With BEEF-vdW, we obtain for Cs2NaGaBr6 [No. 225] (on the lattice of Cs2NaInBr6) a theoretical energy gap of 1.33 eV.
Calculations on MgLa2CrO6 [R-3] (+1.6% biaxial strain in the (0001) plane) with PBEsol yield a theoretical energy gap of 0.00 eV.
Calculations on Fe2PtNi4 [No. 44] with HSE06 yield a theoretical energy gap of 0.00 eV.
Calculations on C22H14N2O2S [C2/c] (-0.8% biaxial strain in the (100) plane) with PBE0-1/3 yield a theoretical energy gap of 3.85 eV.
Calculations on Ba2CuOsO6 [I4/m] (-4.5% biaxial strain in the (001) plane, other dimensions held) with PBEsol yield a theoretical energy gap of 0.00 eV.
Calculations on Hf3Ti2Se9Te [No. 156] with MS0 yield a theoretical energy gap of 0.00 eV.
With HSE06, we obtain for HgCd2S2Te [P3m1] (on the lattice of HgZn2S2Te) a theoretical energy gap of 0.16 eV.
Calculations on Ru4Pd4Ni [I4/mmm] (+1% uniaxial strain along [001]) with LDA (VWN) yield a theoretical energy gap of 0.00 eV.
With WC, we obtain for In2AlP2As [No. 8] (on the lattice of In2GaP2As) a theoretical energy gap of 0.81 eV.
With LDA, we obtain for Cd6TiO8 [Fm-3m] (remark: doubtful: the gap is so narrow that the bands may be crossed or inverted) a theoretical energy gap of 0.14 eV.
With HSE06, we obtain for cotunnite HfO2 [Pnma] a theoretical energy gap of 4.93 eV. Measurements on HfO2 (phase not stated) find a band gap of 5.68 eV (approximate value).
With MVS, we obtain for Co7Ni2Cu [No. 156] (-3.6% uniaxial strain along [0001]) a theoretical energy gap of 0.00 eV.
Calculations on AgGaSe2 (silver gallium selenide) [No. 84] (on the lattice of AgAlSe2) with OFR2 yield a theoretical energy gap of 1.92 eV. In the lab, unstrained AgGaSe2 (chalcopyrite, I-42d) shows a band gap of 1.83 eV (300 K).
With MS-B86bl, we obtain for SrBi2S4 [No. 63] a theoretical energy gap of 1.16 eV.
Calculations on Zr2IrCo [No. 166] (+0.75% shear strain between [110] and [001]) with HSE06 yield a theoretical energy gap of 0.00 eV.
Calculations on Na2BaBe2F8 [No. 166] with HSE06 yield a theoretical energy gap of 9.14 eV.